Formula	System	Theory	Remark	Result
polar o-phase (Pca21) HfO2 (001) film with 6 layers of metal ions and vacuum on both sides	polar axis ∥ c, 1×2 cell (52 Å²), F⁻ added on the (+) face and O→F substitution on the (−) face, 1 each per cell	r2SCAN+rVV10	not checked against measurements	mean bond distance from O to its 4 nearest-neighbor cations at the surface the polarization points away from 2.22 Å; Bader charge averaged over O atoms bound to 4 cations on the face with negative polarization charge -1.36 e
antipolar o-ZrO2 (100) film (Pbca, freestanding, 6 cation layers thick)	top and bottom surfaces each with 2 additional O bonded as peroxide per 27 Å² in-plane cell, indices in the 10.1 × 5.3 × 5.1 Å basis	r2SCAN+rVV10	not checked against measurements	average surface M–O_4c bond length 2.19 Å; mean Bader charge qB of μ_4-O at the surface -1.35 e; mean bond length of peroxide O bound to 1 cation (at the surface) 1.97 Å; mean Bader charge of peroxide O bound to 1 cation (at the surface) -0.59 e; mean bond length of peroxide O bound to 2 cations (at the surface) 2.15 Å; mean Bader charge of peroxide O bound to 2 cations (at the surface) -0.65 e
a free-standing (001) film of 6 cation layers cut from polar orthorhombic (Pca21) Hf0.5Zr0.5O2	polar axis c, Hf and Zr in alternate planes, with 3 H2O taken up on each face per 26 Å² cell, faces named by its polarization as cut	r2SCAN+rVV10	not checked against measurements; the film left that phase as it relaxed, and what it became depends on the search	⟨M–O⟩ bond length of 4-coordinated O at the positive polar (P⁺) termination 2.23 Å; mean Bader charge of 4-coordinate oxygen at the positively polarised face -1.33 e; ⟨d(M–OH)⟩ for μ_2-OH on the P+ face 2.21 Å; average Bader charge qB of OH bridging 2 cations on the positively polarised face -0.68 e; mean Bader charge of H2O bound to no cations (at the polarization's positive face) -0.01 e